Within r²SCAN-D4//ωB97X-D3(BJ), the gas-phase dissociation ZnEt(OH) → ZnEt + OH (remark: not checked against measurements) is found to have a bond dissociation energy at 0 K of 4.20 eV. the gas-phase dissociation Si(allyl)Cl3 → Si(allyl)Cl2 + Cl was studied in CCSD(T)//ωB97X-D3(BJ) (remark: not checked against measurements), where its bond dissociation energy at 0 K equals 4.79 eV. the gas-phase dissociation RuO4 → RuO3 + O was studied in B2GP-PLYP-D3(BJ)//ωB97X-D3(BJ) (remark: not checked against measurements), where its bond dissociation energy at 0 K equals 4.44 eV. Within B2GP-PLYP-D3(BJ)//ωB97X-D3(BJ), the gas-phase dissociation Hf(OtBu)3 → Hf(OtBu)2 + OtBu (remark: not checked against measurements) is found to have a bond dissociation energy at 0 K of 5.05 eV.